DFT results

HSE06-D3(BJ)//r2SCAN+rVV10 run on amorphous HfO2 with 6.7 OH per nm², reaction HfCp2Me2 → Hf(C5H5)2Me* + Me* (HfCp2Me2 = bis(cyclopentadienyl)dimethylhafnium), 1.19 nm² cell (remark: not checked against measurements; one patch of a glass that a learned potential made) finished: reaction energy before product desorption, relative to the separated reactants = -1.24 eV
r2SCAN+rVV10 run on GaN(10-10) surface with one OH on every surface Ga atom and one H on every surface N atom, etch step *Ga + *OH + HCl(g) → *Ga-Cl + H2O(g) (HCl turning OH into H2O), 0.99 nm² surface cell (remark: not checked against measurements) finished: energy of the separated products relative to the separated reactants = -0.58 eV, ΔE (separated reactants → adsorbed products) = -1.21 eV, desorption energy E_des of the volatile product = 0.63 eV